DFT results

| Formula | Symmetry | System | Method | Remark | Result |
|---|---|---|---|---|---|
| BaSrZr₂O₆ | Amm2 | +1.6% (100) biaxial strain | rigid-ion Morse (force field) | doubtful | energy relative to the unstrained cell 9.521 meV/atom; mean in-plane stress, positive in tension 6.244 GPa |
| 27R-silicon carbide | - | +2.4% axial strain in the [11̄00] direction | CHGNet 0.3.0 (machine-learned potential) | - | energy relative to the unstrained cell 3.048 meV/atom; uniaxial stress, positive in tension 4.308 GPa |
| cotunnite-type barium iodide | - | +2.25% axial strain in the [100] direction | PET-OMat-S (machine-learned potential) | - | energy relative to the unstrained cell 1.234 meV/atom; uniaxial stress, positive in tension 0.398 GPa |
| Cu₂InAlSe₄ | I4̄ | +1.5% axial strain in the [100] direction | GGA-PBE | doubtful: it includes the strain energy of another functional's geometry | energy relative to the unstrained cell -0.920 meV/atom |
| α-quartz silicon dioxide | - | +1.6% (0001) biaxial strain | PW91 | doubtful: it includes the strain energy of another functional's geometry | energy relative to the unstrained cell -6.530 meV/atom |
| MoSeTe | - | sheet, -1.2% biaxial strain in its plane | Stillinger-Weber (force field) | - | energy relative to the unstrained cell 3.688 meV/atom; mean in-plane stress, positive in tension -1.476 N/m |
| Ni₂In₃ | P3̄m1 | +0.5% (112̄0) biaxial strain | DFT-LDA | doubtful | energy relative to the unstrained cell 0.455 meV/atom |
| TiSi₂O₆ | C2 | -0.8% (001) biaxial strain | rigid-ion Morse (force field) | - | energy relative to the unstrained cell 0.392 meV/atom; mean in-plane stress, positive in tension -0.549 GPa |
| fluorite-type platinum dialuminide | Fm3̄m | -1% (001) biaxial strain | MACE-MPA-0 (machine-learned potential) | - | energy relative to the unstrained cell 1.266 meV/atom; mean in-plane stress, positive in tension -1.150 GPa |
| tungsten disulphide (WS₂) | P6₃/mmc | -1% (0001) biaxial strain | CHGNet 0.3.0+D3(BJ) (machine-learned potential) | - | energy relative to the unstrained cell 3.119 meV/atom; mean in-plane stress, positive in tension -2.591 GPa |
| TiPt₃Si₄ | Pm | biaxially strained by +3% in the (001) plane, cell otherwise fixed | PET-MAD-S 1.6 (machine-learned potential) | - | energy relative to the unstrained cell 26.16 meV/atom; mean in-plane stress, positive in tension 8.498 GPa |
| Na₃BaLuSe₄ | P4̄3m | +1% axial strain in the [001] direction | PET-MAD-S 1.6 (machine-learned potential) | - | energy relative to the unstrained cell 0.250 meV/atom; uniaxial stress, positive in tension 0.235 GPa |
| Hf₂SnSiO₈ | I4̄m2 | -1.5% (110) biaxial strain | PET-OMAD-S (machine-learned potential) | - | energy relative to the unstrained cell 5.021 meV/atom; mean in-plane stress, positive in tension -4.541 GPa |
| K₃TaNb₂O₉ | P4/mmm | shear strain of +1.12% between the [001] and [110] directions | GGA-PBEsol | - | energy relative to the unstrained cell -1.136 meV/atom; shear stress 1.058 GPa |
| layered perovskite Sr₂MoO₄ | I4/mmm | +3% (001) biaxial strain | PET-OMAD-S (machine-learned potential) | - | energy relative to the unstrained cell 19.80 meV/atom; mean in-plane stress, positive in tension 6.938 GPa |
| α-trimanganese tetroxide | - | biaxially strained by +2% in the (100) plane, cell otherwise fixed | GGA-PBEsol | not the ground state; doubtful | energy relative to the unstrained cell 7.609 meV/atom |